First-principles data

Crystal, Symmetry, Case, Theory, Remark, Surface energy [J/m²]
orthorhombic NiGe, Pnma, "(100) surface, 10.7 Å film", PET-OMat-S (machine-learned potential), -, 1.6
FeCo2, P-6m2, "(11-20) surface, 4.9 Å film", DFT-r2SCAN, doubtful: it includes the strain energy of another functional's geometry, 2.1
(11-20) rhombohedral AlGaO3 surface, R-3, t_film = 4.9 Å, DFT-PBE, doubtful: it includes the strain energy of another functional's geometry, 1.7
CoPdNi, P3m1, "(11-20) surface, 6.5 Å film", EAM (force field), -, 1.9
MoFeGa, I4mm, "(100) surface, 7.1 Å film", revPBE, doubtful: it includes the strain energy of another functional's geometry, 2.6
(110) tetragonal NiPdPtCo surface, P4mm, t_film = 3.8 Å, EAM (force field), -, 2.2
(010) orthorhombic MoW2Ge2Si4 surface, Imm2, t_film = 4.9 Å, DFT-r2SCAN, doubtful: it includes the strain energy of another functional's geometry, 2.2
rock-salt LuSe, Fm-3m, "(110) surface, 4.0 Å film", PBE+D3, -, 1.1